Al₅N₃O₃ (Pmm2); MACE-MPA-0 (machine-learned potential); formation energy per atom: -2.15 eV/atom
PdAu₃N (Pm-3m); SevenNet-l3i5 (machine-learned potential); formation energy per atom: 0.61 eV/atom
KNaLi2Be4Sb2P2 (Cm); r²SCAN; formation energy per atom: -0.41 eV/atom
SnCd₄Se₅ (I-4); PBEsol; formation energy per atom: -0.46 eV/atom